Simulation summary

crystal; method; remark; result
CoH(PF₃)₄/CoAl(110) with mixed Al/Co termination; detailed balance with unit sticking on rev-vdW-DF2; this method missed its lab check on binding energies; "log₁₀ of the desorption rate coefficient in s⁻¹ at 200 °C 12.5; log₁₀ of the desorption rate coefficient in s⁻¹ at 300 °C 13.3; log₁₀ of the desorption rate coefficient in s⁻¹ at 400 °C 13.9"
the reaction SiCl2* → SiCl* + Cl* on Si-terminated tetragonal WSi2(112); harmonic transition-state theory on RPBE//rev-vdW-DF2; -; "base-10 logarithm of the forward reaction rate constant in s⁻¹ at 200 °C 9.1; base-10 logarithm of the forward reaction rate constant in s⁻¹ at 300 °C 9.7; base-10 logarithm of the forward reaction rate constant in s⁻¹ at 400 °C 10.1; log10(k_rev/s⁻¹) at 300 °C, per site at unit coverages 6.3; log10 γ at 300 °C, γ = reaction probability per gas-surface collision 0.0"